Calculated properties

- wurtzite Al0.67Sc0.33N(0001) film sandwiched between Ti-terminated TiN(111) electrodes under short-circuit conditions, 8 cation planes thick, ordered alloy with zigzag chains of the rarer cation, rock-salt TiN strained to fit the film, abrupt single-domain model, with 2/3 N added for each outermost cation at its top interface, polarized toward the top interface, planes counted from the interface that the polarization points away from: r²SCAN+rVV10 (remark: not checked against measurements; the electrode is strained by up to 5.6%) electronic density of states D(EF) in cation layer 1 0.070 per eV per cation, electronic density of states D(EF) in cation layer 2 0.0076 per eV per cation, electronic density of states D(EF) in cation layer 3 0.00087 per eV per cation, electronic density of states D(EF) in cation layer 4 9.6e-05 per eV per cation, electronic density of states D(EF) in cation layer 5 9.7e-05 per eV per cation, electronic density of states D(EF) in cation layer 6 0.00033 per eV per cation
- gaseous TaO(OMe)⁺, doublet, cation of: methoxooxotantalum: ωB97X-D3(BJ) distance from the Ta centre to the nearest ligand O atom 1.678 angstrom, longest centre–ligand distance r_max(Ta–O) 1.799 angstrom, angle O-Ta-O 104 °
- GaN(0001), with NH2 on three in four of the top Ga atoms and NH3 on the rest, band of the wag of NH2 bonded to Ga (mixed with the torsion of NH3 bonded to Ga; the 2nd highest in wavenumber of 3 such; 3 modes per cell), 1.0 nm² cell: r²SCAN+rVV10 (remark: the slab has an unscreened polarization field) position of the band's lowest-lying mode in the harmonic approximation 634 cm-1, harmonic wave number of the uppermost mode in the band 655 cm-1, harmonic wavenumber ν̃ probed by a surface-normal electric field 655 cm-1, ν̃_harm for in-plane polarised light 635 cm-1
- SiI2N(CH3)2* → N(CH3)2* + SiI2* on Si-terminated tetragonal WSi2(112): r²SCAN+rVV10//rev-vdW-DF2 (remark: the same calculation in rev-vdW-DF2 missed its lab check) activation energy from the adsorbed reactant 0.26 eV
- fluorinated wurtzite ZnO(10-10), with 11.9 F per nm², surface Zn atom (bonded to 3 F and O, and to Cl of the adsorbate; 1.4 Å below the adsorbate-free surface's top heavy atom; Zn-F 1.94 to 2.03 Å, Zn-O 2.09 Å, Zn-adsorbate Cl 2.45 Å) beside reacted HfCl4 (split into Cl3Hf (on F, O and Zn) and Cl (on Zn)), coverage 0.75 per nm²: PBEsol ΔSCF on r²SCAN+rVV10 geometries (remark: its lab check passed, but had no case like this; the surface is metastable, as it has a lower form; its calibration, in a metal, may not carry over; other products may be lower) Zn 2p3/2 core ionization energy (relative to the vacuum level of the surface with no adsorbate, calibrated using one experimental peak) 1028.05 eV
- NiSi2 deposition on silicon-terminated NiSi2(111) by thermal ALD with alternating pulses of Ni[MeC(NMe)2]2 (first) and SiH2Cl2, doses: 10 Pa for 2 s then 100 Pa for 10 s, with 5 s purges, Me-amd: N,N'-dimethylacetamidinate: a mean-field microkinetic model on RPBE//rev-vdW-DF2 (worse than guessing on published processes) (remark: this model missed its lab check; growth from the precursor alone may be false; the precursor already loosens a ligand as it lands; the model has no sink for the precursor's carbon, so any that stays limits growth; saturation is unsure, as dense layers rebuild the surface; no growth of NiSi2, with solid Si3N4 favoured; that may be false, as this functional puts deposition too far uphill) net Ni gain per ALD cycle at a substrate temperature of 100 °C 0.00 atoms/nm², net Si gain per ALD cycle at a substrate temperature of 100 °C 0.00 atoms/nm²
- amorphous SiO2 surface with an OH density of 4.1 nm⁻², tetrakis(dimethylamido)hafnium adsorbed on a full inhibitor layer of butylphosphonic acid (bound by BuPO3H2 + OH* → PC4H10O3* + H2O; 3.4 per nm²), less one molecule per cell,, 1.45 nm² cell: ωB97M-V//r²SCAN+rVV10 (remark: not checked against measurements; one patch of a glass that a learned potential made; the slab has a lower form) molecular E_ads, negative for exothermic adsorption -1.54 eV
- gaseous SnMe3(tBu), name: (tert-butyl)trimethyltin: ωB97M-V without VV10//ωB97X-D3(BJ) (remark: not checked against measurements) mean static electronic polarisability 19.3 Å^3
- aqueous reaction Si(OSiH3)(NH2)2-NHSiH3 + H2O (Si-N bond cleavage, silicon oxynitride cluster model), 3 further explicit waters, in pure water, associative path: r²SCAN-D4/SMD//B3LYP-D4 (remark: this method missed its lab check; the change with temperature is unreliable; ωB97M-V's Si-N barriers are far below those from measured etch rates) log10 k (Eyring, per bond, k in s⁻¹, 80 °C, pure water) 1.2, log10 k (Eyring, per bond, k in s⁻¹, 160 °C, pure water) 1.7
- Ag substituting for Ru at the Σ3 (112)[1-10] symmetric tilt grain boundary in CsCl-type RuAl, one solute atom per 0.87 nm²: r2SCAN meta-GGA (remark: not checked against measurements; the host has moments that may be an artifact) lowest segregation energy, referenced to a substitutional site in bulk RuAl (negative values favour segregation) -0.01 eV
- oxygen vacancy (V_O) in amorphous gallium zinc oxide with Ga:Zn = 2:1, 168-atom sample no. 3, Fermi level at the conduction band minimum, against ½O2: r2SCAN meta-GGA (remark: a learned potential made the glass; not checked against measurements) ΔEf(min) + ΔEm(long-range) for charge state +2 4.60 eV
- bare (100) face of TiN, HfCl4 adsorbed on a full inhibitor layer of aniline (bound by aniline → C6H6N* + ½ H2; 4.5 per nm²), less one molecule per cell,, 1.78 nm² cell: r²SCAN+rVV10 (remark: not checked against measurements) molecular E_ads, negative for exothermic adsorption -0.74 eV
- removal of one neutral iodine atom from gaseous ZnHI⁻ to leave ZnH⁻: ωB97M-V//ωB97X-D3(BJ) (remark: not checked against measurements) dissociation energy D_0 3.02 eV
- am-In2O3, O atom (neighbours In at 2.02 Å (which has 4 O), In at 2.06 Å (6 O), In at 2.10 Å (5 O); 2.45 Å from the defect) at an O vacancy holding one H (charge +1; as H on metal; the missing O was bonded to 4 In; nearest metals In at 2.0 Å, In at 2.5 Å, In at 2.6 Å, In at 3.0 Å and In at 3.7 Å): HSE06 ΔSCF on r²SCAN geometries (remark: not checked against measurements; a learned potential made the glass; without the cell's charged background, about 0.2 eV higher per unit of positive charge) core-electron binding energy shift ΔCEBE of O 1s from the O mean in the defect-free film 0.37 eV
- gaseous Rh(CO)4, name: tetracarbonylrhodium: binary-encounter-Bethe (BEB) theory on Hartree-Fock orbitals with an ωB97M-V threshold (remark: not checked against measurements; Hartree-Fock's electronic state may differ from DFT's) total electron ionization (EI) cross-section maximum 14.8 Å², electron energy at which the ionization cross section peaks 95 eV
- amorphous indium gallium zinc oxide with an atomic ratio of In:Ga:Zn = 5:1:3, O atom (bonded to 2 In and 2 Zn; 3.01 Å from the defect) at interstitial H (charge -1; as a hydroxyl; nearest metals Zn at 2.4 Å, Ga at 2.5 Å, In at 2.6 Å, In at 2.7 Å and In at 2.8 Å): HSE06 on r²SCAN geometries (remark: such values missed their lab check; a learned potential made the glass; metals trap two of the electrons, and in HSE06 such forms are almost never as stable as charge +1) ¹⁷O quadrupole coupling C_Q (eQV_zz/h) 1.76 MHz
- HfSi(210) slab (bulk axes b < c < a) with a layer of N adatoms on its Si-terminated surface, 1.07 nm² cell: rev-vdW-DF2 (remark: not checked against measurements; the surface itself rearranges; at best metastable in rev-vdW-DF2; lies above a mixture of thinner and denser layers in rev-vdW-DF2) mean formation energy per adsorbate at 12.2 per nm², against N2(g) -1.06 eV, mean formation energy per adsorbate at 13.1 per nm², against N2(g) -1.11 eV
- clean germanium (100) surface with buckled dimers in a p(2×2) arrangement, etch step COF2(g) → COF (on 1 Ge) + F (on 1 Ge) (COF2 breaking its C-F bond), 1.28 nm² cell: transition-state theory on RPBE//r²SCAN+rVV10 (remark: not checked against measurements) log10 of the forward rate per vacant site (s⁻¹) from the gas at a reactant partial pressure of 1 Torr and 25 °C -7.8, log10 of the forward rate per vacant site (s⁻¹) from the gas at a reactant partial pressure of 1 Torr and 250 °C -4.4, log10 of the forward rate per vacant site (s⁻¹) from the gas at a reactant partial pressure of 1 Torr and 600 °C -2.3
- reaction CH3I* → CH3* + I* on C49-TiSi2(021): non-spin-polarized r²SCAN+rVV10//rev-vdW-DF2 in VASP (remark: the same calculation in rev-vdW-DF2 missed its lab check; these minima needn't be the lowest) forward activation energy from the local minimum immediately preceding the transition state 0.636 eV, barrier of the reverse reaction from the nearest minimum on the product side of the transition state 2.463 eV
- clean (0001)-oriented α-Al2O3 surface, O atom (bonded to C, and to Al of the surface; one of 2 alike) of intact adsorbed CO2, coverage 0.73 per nm²: HSE06 ΔSCF on r²SCAN+rVV10 geometries O 1s core ionization energy (relative to the vacuum level of the surface with no adsorbate, calibrated using one experimental peak) 538.17 eV, O 1s core-level shift with respect to the substrate line 2.93 eV
- AlCl2F on Al-terminated Al3Ti(110): rev-vdW-DF2 nearest-neighbour Al_ads–Ti_surf distance 2.74 angstrom, shortest bond from adsorbate Al to surface Al 2.80 angstrom, nearest-neighbour Cl_ads–Al_surf distance 2.41 angstrom, nearest-neighbour F_ads–Al_surf distance 1.88 angstrom, length of the longest Al-Cl bond within the adsorbed species 2.33 angstrom, adsorbate Al–F bond length 1.86 angstrom
- gaseous ReO2(NMe2), name: (dimethylamido)dioxorhenium: r²SCAN-D4//ωB97X-D3(BJ) (remark: not checked against measurements) VIE 8.16 eV, adiabatic ionization energy (AIE) 8.10 eV, vertical first electron affinity 0.52 eV, adiabatic electron affinity 1.21 eV, vertical photodetachment energy of the anion 2.24 eV
- Cl-covered m-HfO2(-111) (terminal: 2.3 nm⁻², bridging: 6.9 nm⁻²), bis(cyclopentadienyl)ruthenium adsorbed, 1.31 nm² cell: r²SCAN+rVV10 (remark: not checked against measurements; includes the strain of a crowded layer) molecular E_ads, negative for exothermic adsorption -0.53 eV
- gas-phase reaction Ru(C6H6)(dmbd) → Ru(dmbd) + C6H6, dmbd: 2,3-dimethylbutadiene: r²SCAN-D4//PBE0-D3(BJ) (remark: not checked against measurements) bond dissociation enthalpy at 298 K 303.3 kJ mol⁻¹